When InAl3As2Sb2 (R3m) (-1.5% biaxial strain in the (0001) plane) is calculated with r2SCAN+SOC, the strain energy per atom is 5.186 meV/atom and the average in-plane normal stress (+ tensile, − compressive) is -2.057 GPa.
When NbAlO4 (Cmmm, #65) ((100)-plane biaxial strain: +2%, cell clamped out of plane) is calculated with TM, the strain energy per atom is 14.36 meV/atom and the average in-plane normal stress (+ tensile, − compressive) is 11.07 GPa.
When Sn3Si7 (I-4m2, #119) ((001)-plane biaxial strain: -1%) is calculated with HSE06, the strain energy per atom is 2.141 meV/atom and the average in-plane normal stress (+ tensile, − compressive) is -1.428 GPa.
When Ga2Se2S (Cm) (-3% biaxial strain in the (100) plane) is calculated with rVV10, the strain energy per atom is 14.58 meV/atom and the average in-plane normal stress (+ tensile, − compressive) is -3.321 GPa.
When L12 MnPt3 (Pm-3m) (+2% biaxial strain in the (111) plane) is calculated with MACE-MPA-0 (machine-learned potential), the strain energy per atom is 13.91 meV/atom and the average in-plane normal stress (+ tensile, − compressive) is 6.872 GPa.
We ran PBEsol on Pd2TlRbCs2S4 (Cm, #8) (shear strain of +3.38% between the [001] and [010] directions) and found that its strain energy per atom is 2.304 meV/atom and its shear stress component is 0.810 GPa.
We ran PBEsol on half-Heusler PtTiGe (F-43m, #216) (+1% strain applied along the [111] axis) and found that its strain energy per atom is 1.037 meV/atom and its uniaxial stress (+ tensile, − compressive) is 2.166 GPa.
When AlGa4P2As3 (R3m, #160) ((0001)-plane biaxial strain: +1.5%) is calculated with SevenNet-l3i5 (machine-learned potential), the strain energy per atom is 4.456 meV/atom and the average in-plane normal stress (+ tensile, − compressive) is 2.077 GPa.
We ran PBEsol on Al3NiCoRu (P4mm, #99) ((001)-plane biaxial strain: -1%) and found that its strain energy per atom is 2.502 meV/atom and its average in-plane normal stress (+ tensile, − compressive) is -3.454 GPa.
We ran PBEsol on CsH2I (Pmmn, #59) ((001)-plane biaxial strain: +0.8%) and found that its strain energy per atom is 0.204 meV/atom and its average in-plane normal stress (+ tensile, − compressive) is 0.135 GPa.
When wurtzite InP (P63mc) (-2.4% biaxial strain in the (11-20) plane) is calculated with WC, the strain energy per atom is 11.50 meV/atom and the average in-plane normal stress (+ tensile, − compressive) is -2.996 GPa.
When PbSnAg2Br6 (Cm, #8) ((001)-plane biaxial strain: +2%, cell clamped out of plane) is calculated with LDA, the strain energy per atom is 3.452 meV/atom and the average in-plane normal stress (+ tensile, − compressive) is 0.795 GPa.
We ran PBEsol on Mg2CaSb2 (P-3m1, #164) ((0001)-plane biaxial strain: +3%, cell clamped out of plane) and found that its strain energy per atom is 16.22 meV/atom and its average in-plane normal stress (+ tensile, − compressive) is 2.934 GPa.
When BiLaNa2TeS3 (Pm, #6) (+1% strain applied along the [001] axis) is calculated with r2SCAN+rVV10+SOC, the strain energy per atom is 0.458 meV/atom and the uniaxial stress (+ tensile, − compressive) is 0.555 GPa.
We ran PBEsol on Zn3Cd4S5Te2 (R3m, #160) ((0001)-plane biaxial strain: +1%) and found that its strain energy per atom is 1.415 meV/atom and its average in-plane normal stress (+ tensile, − compressive) is 0.907 GPa.
When Ga2MgSe2Te2 (C2, #5) ((100)-plane biaxial strain: +1%) is calculated with MACE-MPA-0 (machine-learned potential), the strain energy per atom is 0.867 meV/atom and the average in-plane normal stress (+ tensile, − compressive) is 0.462 GPa.
We ran r2SCAN+rVV10 on BeO (P42/mnm) (+2.4% biaxial strain in the (001) plane) and found that its strain energy per atom is 10.30 meV/atom and its average in-plane normal stress (+ tensile, − compressive) is 9.912 GPa.
We ran PBEsol on PbSn2Si (P-6m2, #187) (-2% strain applied along the [0001] axis) and found that its strain energy per atom is 2.883 meV/atom and its uniaxial stress (+ tensile, − compressive) is -1.534 GPa.
We ran r2SCAN+D3(BJ) on Hf2SnS2Se4 (P3m1) (+1.5% biaxial strain in the (0001) plane) and found that its strain energy per atom is 5.112 meV/atom and its average in-plane normal stress (+ tensile, − compressive) is 2.169 GPa.
When CdZn3Se3Te (P3m1) (-0.75% uniaxial strain along [11-20]) is calculated with WC, the strain energy per atom is 0.154 meV/atom and the uniaxial stress (+ tensile, − compressive) is -0.329 GPa.
When fcc Ir (Fm-3m, #225) (-1.5% strain applied along the [111] axis) is calculated with GFN1-xTB (tight binding), the strain energy per atom is 2.732 meV/atom and the uniaxial stress (+ tensile, − compressive) is -4.217 GPa.
When SnHfS2Se2 (P-3m1, #164) ((0001)-plane biaxial strain: -1%) is calculated with rev-vdW-DF2, the strain energy per atom is 2.230 meV/atom and the average in-plane normal stress (+ tensile, − compressive) is -1.387 GPa.
When Zn5S3SeTe (R3m, #160) ((10-10)-plane biaxial strain: -1.5%) is calculated with LDA, the strain energy per atom is 3.978 meV/atom and the average in-plane normal stress (+ tensile, − compressive) is -2.052 GPa.
When Zn3CdSe2Te2 (R3m, #160) (+1.5% strain applied along the [11-20] axis) is calculated with PET-OMat-S (machine-learned potential), the strain energy per atom is 1.013 meV/atom and the uniaxial stress (+ tensile, − compressive) is 0.775 GPa.